First-principles data

Compound	System	Method	Remark	Hf 4f7/2 binding energy (referenced to the vacuum level of the adsorbate-free surface, calibrated to one measured line) [eV]
monoclinic HfO$_{2}$($\bar{1}$11) hydroxylated to 2.3 bridged and 2.3 terminal OH groups/nm²	surface Hf atom (bonded to 6 O, and to N of the adsorbate; 1.5 Å below the adsorbate-free surface's top heavy atom; one of 2 alike) beside intact adsorbed Al(NMe2)3, θ = 0.76 nm⁻²	PBEsol ΔSCF on r2SCAN+rVV10 geometries	its lab check passed, but had no case like this; its calibration, in a metal, may not carry over; less sure, as electrons probably drifted into a level that the hole pulls down; less sure for a transition metal in a compound	21.00